Simulation summary

We ran rev-vdW-DF2 on Br substituting for Te in a sheet of HfSiTe (under +0.5% of biaxial strain in its plane, 1 in 8) (remark: doubtful) and found that its D(E) averaged from about 0.4 eV below to about 0.4 eV above EF is 0.275 states/eV per atom.

We ran GGA-PBE on a neutral interstitial boron atom (B_i) in rhombohedral MgPt2In3 (#160) (24-atom cell) and found that its D(E) averaged from about 0.4 eV below to about 0.4 eV above EF is 0.401 states/eV per atom.

We ran rev-vdW-DF2 on rhombohedral GeSb2Se2Te2 (#160) and found that its bulk modulus is 39 GPa.

We ran GGA-PBEsol on the trigonal Cd3Se2Te(11-20) surface (#156) (4.4 Å film) and found that its surface energy per unit area is 0.25 J/m^2.

We ran GGA-PBE on tetragonal LaYO2H2 (#129) and found that its atomic volume is 14.1 A^3/atom.

We ran rVV10 on a 2D sheet of rhombohedral GeBiSbTe4 (#160) (1 layer) and found that its energy of cleavage is 0.45 J/m^2.

When a 2D sheet of rhombohedral TaAsBr (#160) (1 layer) is calculated with PBE+rVV10L (remark: doubtful), the vacuum work function is 3.91 eV.

When monoclinic In3AlGa2N6 (#8) is calculated with GFN1-xTB (tight binding), the bulk modulus is 85 GPa.

We ran MACE-MPA-0+D3(BJ) (machine-learned potential) on neutral antisite hafnium on the magnesium sublattice (Hf_Mg) (site 1 of 2) in cubic Mg4HfN4 (#215) (36-atom cell, from the pure elements) and found that its formation energy is -0.26 eV.

When the (001) surface of B20 MnSi (P213) (6.8 Å film) is calculated with GGA-PBEsol, the D(E) averaged from about 0.2 eV below to about 0.2 eV above EF is 0.611 states/eV per atom, the spin polarization P close to the Fermi level is -30.58 % and the maximum local spin moment is 2.839 Bohr magnetons.

When monoclinic W3MoSe4Te3S (#6) is calculated with SCAN (remark: doubtful: it includes the strain energy of another functional's geometry), the ΔHf is -0.38 eV/atom.

We ran GGA-PBEsol on orthorhombic AuAg12In3 (#47) and found that its D(E) averaged from about 0.4 eV below to about 0.4 eV above EF is 0.291 states/eV per atom.